First-principles data

## Ga3Al [Pm-3m]
r²SCAN results
formation energy from the elements: 0.13 eV/atom

## BMgO3Rb [P213]
HSE results
calculated band-gap energy: 6.19 eV